MnFeSe2 (space group P-4m2) | r²SCAN+rVV10 | total magnetic moment per atom 1.02 μB per atom
Li5V2Fe5O12 (space group C2) | PBE+U | total magnetic moment per atom 0.38 μB per atom
Na2NiAlF7 (space group Imma) | HSE06 | total magnetic moment per atom 0.18 μB per atom; vs experiment: saturation moment per atom = 0.0136 μB (spontaneous moment, extrapolated to 0 K, magnetisation)
WMoCo6 (space group P-6m2), +2% uniaxial deformation along [0001] | PBE | total magnetic moment per atom 0.24 μB per atom
Be2Cr2Co (space group Pnnm) | PBE | total magnetic moment per atom 0.00 μB per atom
Sr2HfMnO6 (space group Fm-3m) | PBE+U | total magnetic moment per atom 0.00 μB per atom
MgMnSe2 (space group Cm), +1.5% biaxial strain in the (001) plane | PBE | total magnetic moment per atom 1.25 μB per atom
TiCu (space group P63/mmc) | r²SCAN | total magnetic moment per atom 0.59 μB per atom
MnZn3 (space group P4/mmm), +0.75% equibiaxial strain in (100) | PBE | total magnetic moment per atom 0.00 μB per atom
Na4Mn2O5 (space group Fddd) | r²SCAN | total magnetic moment per atom 0.00 μB per atom
SrTlMnO4 (space group P2_12_12_1) | r²SCAN | total magnetic moment per atom 0.29 μB per atom
NdOI (space group P4/nmm) | r²SCAN | total magnetic moment per atom 1.00 μB per atom